Simulation summary

* LaNd₂SnO [P4/mmm], (001) biaxial strain, ε_∥ = +2%, ε_⊥ = 0: PBEsol average nearest-neighbor distance ⟨d_NN⟩ 2.687 angstrom, shortest O nearest-neighbour distance 2.478 angstrom, longest O–neighbour distance in the first coordination sphere 2.495 angstrom
* Cs2YScSe4 [P-3m1], +1.2% biaxial strain in the (11-20) plane: r2SCAN cell volume per atom 31 Å^3/atom
* HfSnPtSe₆ [R3], external pressure of 3 GPa: HSE06+D3 a-axis length 6.374 angstrom, cell length c 17.48 angstrom, density ρ 7.826 g/cm^3, average nearest-neighbor distance ⟨d_NN⟩ 2.541 angstrom, shortest Pt nearest-neighbour distance 2.507 angstrom, longest Pt–neighbour distance in the first coordination sphere 2.510 angstrom
* 2H-LiTaS₂, -1.5% axial strain along [11̄00] at fixed cross-section: PBEsol harmonic average of the effective mass of holes over crystal directions 0.624 m_e, ΔE vs. the undeformed cell 2.633 meV/atom, uniaxial stress (tension positive) -3.385 GPa
* InSbSe₃ [Cmc2₁]: r2SCAN+D3(BJ) harmonic average of the effective mass of holes over crystal directions 0.437 m_e
* ordered Hg₀.₃₇₅Zn₀.₆₂₅S₀.₇₅Se₀.₂₅ [P3m1], (0001) biaxial strain, ε = -1.6%: PBEsol cell volume per atom 22 Å^3/atom
* NbSTe [Cm], external pressure of 3 GPa: rVV10 (remark: doubtful: the average over energy may be far from the value at the Fermi level itself, and can even change the other way) electronic density of states near the Fermi level (within about 0.4 eV) 0.722 states/eV per atom
* V₅Ga₄ [I4/mmm], (001) biaxial strain, ε = +1.5%: r2SCAN a-axis length 8.716 angstrom, cell length c 3.354 angstrom, density ρ 6.955 g/cm^3, average nearest-neighbor distance ⟨d_NN⟩ 2.580 angstrom, shortest V nearest-neighbour distance 2.552 angstrom, longest V–neighbour distance in the first coordination sphere 2.997 angstrom
* ordered Cd₀.₂₅Hg₀.₅Zn₀.₂₅S [P1]: SevenNet-0 (machine-learned potential) bulk modulus B_0 53 GPa
* YMnFeGe₂ [I4̄m2]: PBEsol electronic density of states near the Fermi level (within about 0.2 eV) 0.498 states/eV per atom, electron spin polarization in an energy window around E_F -17.39 %, largest atomic spin magnetic moment 2.331 μ_B, magneto-crystalline anisotropy energy per atom (positive values indicate an easy axis) 0.092 meV/atom, magnetocrystalline anisotropy energy per unit volume (positive values favor an easy axis) 0.930 MJ/m³, orbital moment of the most magnetic element 0.024 μ_B
* BaCdMnZn₂As₂O₂ [I4mm], keeping the BaSrMnZn₂As₂O₂ lattice: r2SCAN average nearest-neighbor distance ⟨d_NN⟩ 2.440 angstrom, ⟨d⟩ from the Cd site to its 4 NNs 2.615 angstrom
* Ga₃N₂P [R32]: HSE12s conduction-band effective mass 0.27 m_e
* TiCo₂NiSi₅ [P3m1]: SCAN cell volume per atom 13 Å^3/atom
* Ti₃MoSe₆ [R3̄]: SevenNet-l3i5 (machine-learned potential) cell volume per atom 20 Å^3/atom
* HfV₅ [Cmmm]: HSE06 (remark: without LO-TO splitting) highest Γ-point phonon frequency 294 1/cm
* Ag₈In₃ [C2/m], +1.2% [100]/[010] shear strain: BEEF-vdW electronic density of states near the Fermi level (within about 0.4 eV) 0.280 states/eV per atom
* Zr4CdC3 [P63/mmc]: PET-OMAD-S (machine-learned potential) cell volume per atom 15 Å^3/atom
* LaLuO3 [P3m1], +1.6% biaxial strain in the (11-20) plane: PET-OMat-S (machine-learned potential) ΔE vs. the undeformed cell 2.914 meV/atom, mean in-plane stress σ_∥ (positive = tensile) 1.999 GPa
* Li₁₄P₂N₆O₃ [P3̄], (0001) biaxial strain, ε = -1.2%: HSE06@PBE calculated E_g 5.2 eV
* ordered W₀.₇₅Mo₀.₂₅O₃ [I4mm], external pressure of 12 GPa: MS2 (remark: doubtful) harmonic average of the effective mass of holes over crystal directions 1.566 m_e
* PtCo3 [Pm-3m]: PET-OMat-S (machine-learned potential) (remark: without LO-TO splitting) highest Γ-point phonon frequency 215 1/cm
* BaAuSeF [P4/nmm]: PBEsol ΔH_f -1.9 eV atom⁻¹
* Ag6Ge2O7 [P21], -1% uniaxial strain along [001]: r2SCAN ΔE vs. the undeformed cell 0.119 meV/atom, uniaxial stress (tension positive) -0.271 GPa
* LiSeAsS [Cm], (100) biaxial strain, ε_∥ = +1%, ε_⊥ = 0: r2SCAN absorption edge at α = 10 μm⁻¹ 0.852 eV, spectral reflectance at 589 nm 37.43 %, refractive index at 589 nm 3.082, 589 nm extinction coefficient 1.744, refractive index at 193 nm 2.167, 193 nm extinction coefficient 1.490
* MgHf3N4 [Pm-3m]: PET-OMat-S (machine-learned potential) bulk modulus B_0 240 GPa
* Nb8Au [I4/mmm], +2% biaxial strain in the (001) plane, other dimensions held: HSE12s calculated E_g 0.0 eV
* Ta₄SnC₂Te [P6̄m2]: PET-MAD-S 1.6 (machine-learned potential) ΔH_f -0.4 eV atom⁻¹
* L12 YPt₃: r2SCAN (remark: without LO-TO splitting) highest Γ-point phonon frequency 197 1/cm
* TiCo₇ [Fm3̄m], (001) biaxial strain, ε = -2.25%: PBEsol density ρ 9.083 g/cm^3, average nearest-neighbor distance ⟨d_NN⟩ 2.419 angstrom, shortest Ti nearest-neighbour distance 2.419 angstrom, longest Ti–neighbour distance in the first coordination sphere 2.482 angstrom, strain along the (001) plane normal 2.724 %
* HfMn3Ga8 [P3m1], at 6 GPa: SevenNet-l3i5 (machine-learned potential) cell volume per atom 15 Å^3/atom
* Ir₃RuO₈ [Immm], +3% axial strain along [100] at fixed cross-section: HSE06 calculated E_g 0.0 eV
* BaScAgSe₃ [P2₁/m], (001) biaxial strain, ε = +0.8%: LDA calculated lowest direct band-gap energy E_dir 0.737 eV